Within SevenNet-l3i5 (machine-learned potential), Pb₂AlBiO₆ in Fm3̄m, #225 is found to have an energy of formation of -1.39 eV per atom.